{"compound": "clean NiAl(110)", "system": "Mo atom (bonded to 6 C) of intact adsorbed Mo(CO)6, adsorbed at an areal density of 1.08/nm²", "method": "r2SCAN ΔSCF on r2SCAN+rVV10 geometries", "remark": "not checked against measurements; at best metastable, as a reacted form is lower; less sure for a transition metal in a compound", "Mo 3d5/2 binding energy plus the adsorbate-free surface's work function minus the 3d5/2 binding energy of Mo bonded to 6 C in gaseous molybdenum hexacarbonyl [eV]": -1.42, "initial-state part of the Mo 3d5/2 shift (relative to Mo bonded to 6 C in gaseous hexacarbonylmolybdenum, after adding the adsorbate-free surface's work function) [eV]": 0.89, "final-state (screening) part of the Mo 3d5/2 shift (relative to Mo bonded to 6 C in gaseous hexacarbonylmolybdenum, after adding the adsorbate-free surface's work function) [eV]": -2.31}
{"compound": "beta-Si3N4", "system": "point defect Si_N, charge 0, spin 1/2, on the N site with 3 Si at a mean 1.73 Å, about C3h symmetry, nucleus: N with 3 Si at 1.71 to 1.74 Å, 3.04 Å from the atom with the most spin, mean of 6 alike", "method": "r2SCAN on HSE06 geometries", "remark": "this charge is never the stable one; in a test radical the isotropic part was over 25% off the all-electron value", "¹⁴N isotropic hyperfine coupling constant [MHz]": 5.26, "dipolar hyperfine coupling T of ¹⁴N (A∥ = A_iso + 2T) [MHz]": 0.81}
{"compound": "gas-phase reaction SiF3(OtBu) → SiF2(OtBu) + F", "method": "r2SCAN-D4//PBE0-D3(BJ)", "bond dissociation enthalpy (BDE) at 298 K [kJ/mol]": 667.4}
{"compound": "a 3-atom Ru cluster on Si(111), with one CH3 on each top Si atom", "system": "lowest form found, unreacted with the surface", "method": "rev-vdW-DF2", "remark": "the same calculation in r2SCAN+rVV10 missed its lab check; may include a change of the surface itself; an atom lies within the surface; includes the cost of raising sunken adatoms to the surface; a much lower form may have been missed; rests on an intact structure that is metastable against reacting with the surface", "energy to remove one atom from the cluster as an isolated adatom [eV]": -0.76}
{"compound": "a-InGaZnO4 obtained at a quenching rate of 270 K ps⁻¹", "system": "Zn atom (bonded to 4 O; 3.91 Å from the defect) at an O vacancy holding two H (charge 0; as two H on metals; the missing O was bonded to 2 In, 1 Ga and 1 Zn; nearest metals Ga at 1.8 Å, In at 2.2 Å, In at 2.3 Å, Zn at 2.3 Å and In at 3.6 Å)", "method": "DFT-r2SCAN", "remark": "not checked against measurements; a learned potential made the glass; with the core hole its sign may differ", "initial-state Zn 1s core-level shift (CLS) from the mean Zn binding energy in the defect-free film [eV]": 0.09, "initial-state Zn 1s core-level shift (CLS) from the same atom's binding energy in the pristine structure [eV]": 0.31}
{"compound": "H/Ge(100)-(2×1) at one H per dimer atom", "system": "BCl3 adsorbed, A = 1.28 nm², P = 10 Pa", "method": "transition-state theory on ωB97M-V//r2SCAN+rVV10", "remark": "not checked against measurements", "log10(equilibrium coverage) of the molecularly adsorbed species at 250 °C, as a fraction of sites and with reactions neglected": -10.6}
{"compound": "a Si dangling bond (backed by one Ge, one O and one Si) with P in place of the Si near the interface of HfO2/SiO2 on Si0.5Ge0.5(001) strained to Si", "system": "0.6 Å into the Si0.5Ge0.5 from interface 1, the upper (001) face of Si0.5Ge0.5 against SiO2", "method": "HISS", "remark": "one site in one model; not checked against measurements", "passivation reaction energy (negative if exothermic) exchanging atoms with black P and Si (Fermi level at mid-gap of Si0.5Ge0.5) [eV]": -0.28}
{"compound": "surface decomposition of CH3CH* to CH2CH* + H* on the Al termination of RuAl(100)", "method": "harmonic transition-state theory on rev-vdW-DF2", "remark": "this method missed its lab check on barriers", "200 °C forward rate constant, log10(k/s⁻¹)": 4.8, "300 °C forward rate constant, log10(k/s⁻¹)": 6.2, "400 °C forward rate constant, log10(k/s⁻¹)": 7.2, "lg(k_rev/s⁻¹) at 300 °C, site-normalised, unit coverages": 6.1}
{"compound": "amorphous oxide with a metal composition of In:Ga:Zn = 10:1:1", "system": "O atom (neighbours In at 2.16 Å (which has 6 O), In at 2.19 Å (5 O), In at 2.21 Å (5 O), In at 2.41 Å (6 O); 1.77 Å from the defect) at an O vacancy (charge +2; the missing O was bonded to 3 In; nearest metals In at 1.7 Å, In at 2.3 Å, In at 2.4 Å, In at 3.1 Å and In at 3.3 Å), broadened by 1 eV, energy scale aligned to the experimental peak of ZnO", "method": "r2SCAN with half a core hole", "remark": "such values missed their lab check; a learned potential made the glass; includes a lasting rearrangement of the glass", "O K-edge absorption onset at a cross section of 0.25 Mb [eV]": 531.11, "O K-edge XAS intensity-weighted average energy (IWAE, 528–548 eV) [eV]": 537.99, "1st peak energy in O K-XANES (of 3 peaks) [eV]": 533.3, "O K-edge absorption peak energy (2nd of 3 peaks) [eV]": 535.9, "O K-edge absorption peak energy (3rd of 3 peaks) [eV]": 538.1}
{"compound": "gas-phase dissociative ionization e⁻ + MgEtCl → MgEt + Cl⁺ + 2 e⁻", "method": "PBE0-D3(BJ)//ωB97X-D3(BJ)", "remark": "not checked against measurements", "thermodynamic energy threshold E_thr at 0 K [eV]": 17.70}
{"compound": "gas-phase protolysis MoH2Cp2 + HCOOH → MoH2(HCOO)Cp + CpH", "method": "ωB97X-D3(BJ)", "entropy of the singlet transition state relative to the separated reactants at 298 K and 1 bar [J/(mol K)]": -166.9, "zero-point vibrational energy contribution to the enthalpy of activation from separated reactants along the singlet path [kJ/mol]": 1.6}
{"compound": "perovskite cell of 8 SrTiO3 units with 1 of its titanium atoms replaced by silicon", "system": "fully relaxed, space group R-3", "method": "r2SCAN+rVV10", "remark": "not checked against measurements", "mean Sr–X distance (X = bonded atom) [Å]": 2.727, "minimum bond length around Sr [Å]": 2.655, "effective coordination number (ECN) of strontium": 11.8, "maximum Sr displacement from the ideal position [Å]": 0.04, "mean Ti–X distance (X = bonded atom) [Å]": 1.946, "minimum bond length around Ti [Å]": 1.926}
{"compound": "F⁻ + SiH2Br⁺ ion-pair channel of gas-phase SiH2FBr under electron impact", "method": "B2GP-PLYP-D3(BJ)//ωB97X-D3(BJ)", "remark": "not checked against measurements", "thermodynamic energy threshold E_thr at 0 K [eV]": 10.84}
{"compound": "cleavage of the Al–O bond of the aluminum silicate cluster model Al(OH)2(H2O)-OSi(OH)3 by HF2⁻ in water", "system": "microsolvated by 3 extra waters, 1 mol/L etchant, metal binds the entering ligand first", "method": "PBE0-D3(BJ)/SMD//B3LYP-D4", "remark": "this method missed its lab check; the metal has fewer neighbors than in many solids, so may react far more easily than its film; the metal may hold too few waters; ωB97M-V's barriers on metals are below measured ones; forms with a further bridge, which can be much lower, were left out", "Gibbs free energy of activation ΔG‡ at 25 °C for the greatest climb from the reactants or any previously reached minimum [kJ/mol]": 57.2, "log10(k_Eyring/s⁻¹) per bond at 25 °C with 1 mol/L etchant": 2.8}
{"compound": "methylated amorphous SiO2 as a model for SiOCH, with 2.8 Si–CH3 nm⁻² and 1.4 OH nm⁻²", "system": "1,3-dimethylimidazol-2-ylidene adsorbed, simulation cell cross-section 1.45 nm²", "method": "transition-state theory on ωB97M-V//r2SCAN+rVV10", "remark": "not checked against measurements; one patch of a glass that a learned potential made; the slab may have a lower form", "Arrhenius Ea for molecular desorption at 250 °C [eV]": 1.06, "log10 of the rate constant for non-dissociative desorption in s⁻¹ at 150 °C": 4.6, "log10 of the rate constant for non-dissociative desorption in s⁻¹ at 250 °C": 7.1, "log10 of the rate constant for non-dissociative desorption in s⁻¹ at 350 °C": 8.7, "log10 of the rate constant for non-dissociative desorption in s⁻¹ at 450 °C": 9.8}
{"compound": "CH3NCH adsorbed on CoAl(110) exposing both Al and Co atoms", "method": "rev-vdW-DF2", "remark": "this method missed its lab check", "ΔE_form with CH4, NH3 and H2 gases as the energy reference [eV]": 1.29}
{"compound": "the gas-phase dissociation WO2H(OiPr)⁻ → W(O)H(OiPr)⁻ + O", "method": "ωB97M-V//ωB97X-D3(BJ)", "remark": "not checked against measurements", "ΔE_diss(0 K) [eV]": 7.46}
{"compound": "the gas-phase ion-pair formation e⁻ + Ru(acac)2(CO)2 → Ru(acac)2(CO)⁻ + CO⁺ + e⁻", "system": "acac: acetylacetonato", "method": "r2SCAN-D4//ωB97X-D3(BJ)", "remark": "not checked against measurements", "thermodynamic energy threshold E_thr at 0 K [eV]": 14.70}
{"compound": "perovskite-structured KNbO3", "system": "(001)-oriented film under -3% biaxial strain, space group P4mm", "method": "HSE06 on r2SCAN+rVV10 geometries", "remark": "not checked against measurements", "calculated VBM–CBM gap [eV]": 3.06}
{"compound": "cyclo[C(CHCH2)CHCHCHCH] surface species on molybdenum (110)", "method": "rev-vdW-DF2", "q_Bader(ads) [e]": -1.34, "adsorption-induced work function change at a coverage of one adsorbate per 1.12 nm² [eV]": -0.75, "ω_max of the adsorbate (harmonic) [cm⁻¹]": 3089}
{"compound": "amorphous oxide with a metal composition of In:Ga:Zn = 5:1:6", "system": "Zn atom (bonded to 4 O; 3.79 Å from the defect) at interstitial H (charge -1; as a hydroxyl; nearest metals In at 2.6 Å, In at 2.7 Å, In at 2.7 Å, Zn at 2.8 Å and Ga at 2.9 Å)", "method": "LAK on r2SCAN geometries", "remark": "such values missed their lab check; a learned potential made the glass; metals trap two of the electrons, and in HSE06 such forms are almost never as stable as charge +1; includes a lasting rearrangement of the glass; the sign means little, as η is near 1", "⁶⁷Zn quadrupole coupling C_Q (eQV_zz/h) [MHz]": -14.9}
{"compound": "the gas-phase dissociative electron attachment e⁻ + AlH2(NEtMe2) → AlH(NEtMe2) + H⁻", "method": "r2SCAN-D4//ωB97X-D3(BJ)", "remark": "not checked against measurements", "thermodynamic energy threshold E_thr at 0 K [eV]": 2.05}
{"compound": "amorphous In-Ga-O with In:Ga = 1:1", "system": "O atom (bonded to 3 In and 1 Ga; 3.23 Å from the defect) at an O vacancy (charge +2; the missing O was bonded to 1 In and 2 Ga; nearest metals In at 2.1 Å, Ga at 2.2 Å, Ga at 2.3 Å, Ga at 2.7 Å and Ga at 3.2 Å)", "method": "DFT-r2SCAN", "remark": "such values missed their lab check; a learned potential made the glass; includes a lasting rearrangement of the glass; the sign means little, as η is near 1", "nuclear quadrupole coupling constant C_Q of ¹⁷O [MHz]": 2.07, "quadrupolar asymmetry": 0.98}
{"compound": "tetragonal HfSr2O4", "space_group": "No. 138", "method": "DD-PBE0 on r2SCAN+rVV10 geometries", "calculated VBM–CBM gap [eV]": 6.12}
{"compound": "gas-phase reaction [MgBr2]2 → 2 MgBr2", "method": "a collision-limit estimate on ωB97M-V//PBE0-D3(BJ)", "remark": "not checked against measurements", "log10 of an upper bound on the high-pressure rate constant in s⁻¹ at 200 °C": -0.3, "log10 of an upper bound on the high-pressure rate constant in s⁻¹ at 300 °C": 2.7, "log10 of an upper bound on the high-pressure rate constant in s⁻¹ at 400 °C": 4.9}
{"compound": "orthorhombic Mo2C", "space_group": "No. 60", "system": "Ru_i migration, a < c < b", "method": "DFT-r2SCAN", "remark": "not checked against measurements; a lower, disordered structure isn't counted", "activation energy for migration in the [001] direction [eV]": 0.73, "migration barrier in all three dimensions [eV]": 1.32, "dissolution energy of Ru at the rate-limiting saddle point (reference: bulk ruthenium) [eV]": 6.03}
{"compound": "cubic Pt4Na3Ge4", "space_group": "No. 217", "system": "r2SCAN-relaxed structure", "method": "r2SCAN + SOC + Boltzmann transport with a constant mean free path", "remark": "not checked against measurements", "orbital magnetoresistance with the field perpendicular to the current (three-axis average, field × mean free path = 100 T nm) [%]": 2.2, "orbital magnetoresistance with the field perpendicular to the current (three-axis average, field × mean free path = 1000 T nm) [%]": 35, "orbital magnetoresistance with field parallel to current (average of three axes, B times mean free path = 100 T nm) [%]": 1.3, "orbital magnetoresistance with field parallel to current (average of three axes, B times mean free path = 1000 T nm) [%]": 18}
{"compound": "amorphous Al2O3 surface with an OH density of 7.2 nm⁻²", "system": "reaction [C5H7O2]* + Mo(MeCp)(CO)2(NO) → [C5H7O2]Mo(MeCp)(CO)(NO)* + CO (Mo(MeCp)(CO)2(NO) = dicarbonyl(methylcyclopentadienyl)(nitrosyl)molybdenum) at a full inhibitor layer of acetylacetone (enol) (bound by Hacac + OH* → C5H7O2* + H2O; 3.6 per nm²), less one molecule per cell,, A = 1.11 nm², P = 10 Pa", "method": "transition-state theory on ωB97M-V//r2SCAN+rVV10", "remark": "not checked against measurements; an unconfirmed saddle; one patch of a glass that a learned potential made; the slab has a lower form; with estimated vibrations", "log10 of the first-order rate constant for reaction of the adsorbed species, in s⁻¹, at 250 °C": -9.5}
{"compound": "bare monoclinic HfO2(-111)", "system": "intact adsorbed H2S, coverage 0.76 per nm²", "method": "r2SCAN on r2SCAN+rVV10 geometries", "remark": "at best metastable, as a reacted form is lower", "change in vacuum level on adsorption (after minus before) [eV]": -0.13}
{"compound": "B–O bond cleavage in B(OH)2-OSi(OH)3 (a borosilicate glass cluster model) by HF2⁻ in aqueous solution", "system": "extra explicit waters: 3, etchant: 1 M, mechanism: associative", "method": "ωB97M-V/SMD//B3LYP-D4", "remark": "this method missed its lab check", "G_rel of the product complex (25 °C, reference: infinitely separated reactants) [kJ/mol]": 9.4}
{"compound": "the gas-phase dissociative ionization e⁻ + SiHI → SiI + H⁺ + 2 e⁻", "method": "CCSD(T)//ωB97X-D3(BJ)", "remark": "not checked against measurements", "thermodynamic energy threshold E_thr at 0 K [eV]": 16.64}
{"compound": "O vacancy in amorphous ZrO2 stack with TiN(001) electrodes and 5.2 extra O per nm²", "system": "interface 2, 2.0 Å from the electrode's outermost plane, site bonded to 1 Ti and 2 Zr, 8.6×10¹³ /cm²", "method": "DFT-HSE06", "remark": "one site in one model; the defect moves or rebonds away from this site; includes another atom's leaving its site; includes a wider rearrangement of the stack; not checked against measurements", "formation energy with EF at the electrode Fermi level, relative to O2 molecules [eV]": 1.31, "electrode scavenging energy for this O, substituting an interior N that is pushed to or towards the interface, negative if favorable [eV]": 1.14, "ΔE_scav for O from this site into a N vacancy already present in the electrode (< 0 favourable) [eV]": -3.03, "E(O moved to nearer interface) − E(O at this site) [eV]": 0.08}